{"compound": "Al3N8Sc5", "space_group": "P2/m", "system": "Pm chemical order, 46% hetero-pairs", "method": "PBE", "E_form [eV atom⁻¹]": -1.6}
{"compound": "Si2Sn", "space_group": "I4/mmm", "method": "PBE", "E_form [eV atom⁻¹]": 0.4}
{"compound": "Bi2Pb2Te5", "space_group": "R3m", "lab value": "Bi2Pb2Te5 (P-3m1): formation enthalpy -225 kJ/mol", "method": "rev-vdW-DF2", "E_form [eV atom⁻¹]": -0.3}
{"compound": "B2C2HgIn", "space_group": "P-3m1", "method": "r2SCAN+rVV10", "E_form [eV atom⁻¹]": 0.4}